Task: estimate the PET-OMat-S (machine-learned potential) result for TiAl7 (Fm-3m).
Answer: bulk modulus B0 92 GPa